First-principles data

crystal	space group	theory	remark	formation energy from the elements [eV/atom]
La2O2Te	P-3m1	DFT (PBEsol)	-	-2.9
Ge3H12GaN	R3m	PBEsol+D3(BJ)	doubtful: it includes the strain energy of another functional's geometry	0.0
SrMgZnIn2	I-4m2	r2SCAN+D3(BJ)	doubtful: it includes the strain energy of another functional's geometry	-0.4
PbAl2ZrO6	P-3m1	r2SCAN+rVV10	-	-2.8
KAuSe	Pnma	DFT (r2SCAN)	-	-0.8
InGa5NPSb4	Pmm2	PET-OMat-S (machine-learned potential)	-	-0.1
Sr2AgAl	Amm2	DFT (r2SCAN)	-	-0.2
SrNiGeN	P4/nmm	DFT (PBEsol)	-	-0.6
Nb6WPt	I4/mmm	hybrid DFT (HSE06)	-	-0.2
MoAl3	P63/mmc	DFT (LDA)	doubtful: it includes the strain energy of another functional's geometry	-0.1
Ir6SnPb5	R32	DFT (r2SCAN)	-	0.1
LaYSc2Sb2	Imma	SevenNet-l3i5 (machine-learned potential)	-	-0.9
In3Al4P7	R3m	mBEEF	doubtful: it includes the strain energy of another functional's geometry	-0.5
BaSrZnGe	Amm2	hybrid DFT (HSE06)	-	-0.4
Y2CoRu3P4	C222	hybrid DFT (HSE06)	-	-1.1
Ti4AgSiN2	P-6m2	DFT (r2SCAN)	-	-1.2
ZnNbF6	P312	MS1	doubtful: it includes the strain energy of another functional's geometry	-2.6
AcCuOTe	P4/nmm	hybrid DFT (HSE06)	-	-2.1
LaRhNiP2	I-4m2	r2SCAN-L	-	-1.0
TlSnI3	R-3	PET-OMat-S (machine-learned potential)	-	-0.7
RuSn2	I4/mcm	RPA@r2SCAN	-	-0.2
MgAgI3	R-3	DFT (PBEsol)	-	-0.9
SrLa2AlC	P4/mmm	DFT (r2SCAN)	-	-0.1
Pb3MgPtTe5	R3m	DFT (PBEsol)	-	-0.4